| Compound | Space group | Functional | Result |
|---|---|---|---|
| C6H5NO4S | P21/c | r2SCAN+rVV10 | mean Bader charge on carbon atoms 0.28 e; mean Bader charge on hydrogen atoms 0.23 e; mean Bader charge on oxygen atoms -0.88 e; mean Bader charge on nitrogen atoms 0.26 e; mean Bader charge on sulfur atoms 0.44 e |
| CGe2OTi4 | #164 | DFT (r2SCAN) | mean Bader charge on titanium atoms 1.42 e; mean Bader charge on germanium atoms -1.08 e; mean Bader charge on carbon atoms -2.02 e; mean Bader charge on oxygen atoms -1.50 e |